DFT results

- Ir (Fm-3m), free-standing 1.16 nm thick (100) film, 6 atomic layers, with 6.7 Cl atoms/nm² adsorbed in an ordered layer on the top face: PBEsol on rescaled r²SCAN geometries N(E_F) per atom of the conductor 0.880 states/(eV atom)